Cd1 Ga7 Mg1 (space group Imm2) by HISS -> theoretical band gap 0.00 eV